DFT results

Q: What does r2SCAN + spin-orbit coupling give for orthorhombic Zn2Pd5Ni (No. 55)?
A: The MCA constant is 0.026 MJ/m³ and the magnetic anisotropy energy (MAE) is 0.019 meV per magnetic atom.

Task: estimate the r2SCAN + spin-orbit coupling result for trigonal MnBa3Ge2O8 (No. 164).
Answer: MCA constant 0.0062 MJ/m³ and magnetic anisotropy energy (MAE) 0.0083 meV per magnetic atom

Q: What does r2SCAN + spin-orbit coupling give for tetragonal Fe4CrTa5 (No. 123)?
A: The MCA constant is 0.82 MJ/m³, the magnetic anisotropy energy (MAE) is 0.15 meV per magnetic atom, the anisotropy field is 8.0 T, the magnetic hardness parameter κ is 3.92 and the BH_max limit is 13 kJ/m³.

Q: What does r2SCAN + spin-orbit coupling give for tetragonal Ni12MnHf3 (No. 123)?
A: The MCA constant is -0.24 MJ/m³ and the magnetic anisotropy energy (MAE) is -0.15 meV per magnetic atom.